Within PBEsol, (Sr, Ti)-codoped w-AlN with Sr on 12.5% and Ti on 12.5% of cation sites (stress-free, one quasi-random Al36Sr6Ti6N48 cell) (remark: the same calculation in r2SCAN+rVV10 missed its lab check) is found to have a k_t² of 6.0 %.

the gas-phase reaction Fe(iPrCp)2 → Fe(iPrCp) + iPrCp was studied in a collision-limit estimate on ωB97M-V//PBE0-D3(BJ) (remark: not checked against measurements; unsure, as CCSD(T) disagrees; a ground state's spin is unsure), where its upper-limit estimate of log10(k_∞ / s⁻¹) at T = 200 °C equals -23.6, its upper-limit estimate of log10(k_∞ / s⁻¹) at T = 300 °C equals -15.3 and its upper-limit estimate of log10(k_∞ / s⁻¹) at T = 400 °C equals -9.5.

Within PBEsol, the Au adatom on Au-terminated fluorite AuAl2(100) (ideal cut, lowest-energy termination) (remark: the same calculation in r2SCAN missed its lab check on pure metals' adatoms; its lowest form is Al vacancy plus Al adatom plus Au adatom; this ideal face wouldn't be stable in equilibrium) is found to have a saddle-point energy for migration relative to the initial site of 1.12 eV and a migration barrier counted from the lowest metastable state on its path of 1.00 eV.

Hf0.75Zr0.25O2 in the polar orthorhombic phase (space group Pca2_1, No. 29) with uncompensated V_O on 6.25% of O sites (stress-free, one quasi-random Hf24Zr8O60 cell) was studied in HSE06 (remark: not checked against measurements), where its a lattice parameter equals 5.241 Å, its b lattice parameter equals 5.038 Å and its c-axis lattice constant equals 5.041 Å.

gaseous AlI (name: aluminium monoiodide) was studied in CCSD(T)//ωB97X-D3(BJ) (remark: not checked against measurements), where its electron affinity (vertical) equals 0.32 eV, its EA_ad equals 0.49 eV and its vertical detachment energy of the anion equals 0.53 eV.

Within r²SCAN, an O atom (bonded to 4 In; 2.92 Å from the defect) at interstitial H (charge +1; as a hydroxyl; nearest metals In at 2.6 Å, In at 2.6 Å, In at 2.8 Å, In at 2.9 Å and In at 3.1 Å) in a-InGaZnO (In:Ga:Zn = 3:1:1) (remark: not checked against measurements; a learned potential made the glass; without the cell's charged background, about 0.2 eV higher per unit of positive charge; with the core hole its sign may differ) is found to have an initial-state ΔBE(O 1s) vs. the O mean in the defect-free film of 0.29 eV and an initial-state contribution to the O 1s binding energy shift, referenced to the same atom with no defect present of 0.03 eV.

The H interstitial in cubic boron nitride (charge 0, spin 1/2, about C3v symmetry, nucleus: N with 1 H at 1.05 Å and 3 B at 1.52 Å, 2.36 Å from the atom with the most spin) was studied in DD-PBE0 on HSE06 geometries, where its ¹⁴N isotropic hyperfine coupling constant equals 57.8 MHz, its b(¹⁴N) in A∥ = a + 2b equals 10.6 MHz, its C_Q(¹⁴N) equals 0.24 MHz and its net spin within the atom's Voronoi cell equals 0.161 electrons.

Within PBE0-D3(BJ)//ωB97X-D3(BJ), the dissociative (e,2e) reaction of gas-phase Zn(SiCl3)Cl leading to neutral Zn(SiCl3) and the Cl⁺ ion (remark: not checked against measurements) is found to have a thermodynamic threshold energy at 0 K of 17.36 eV.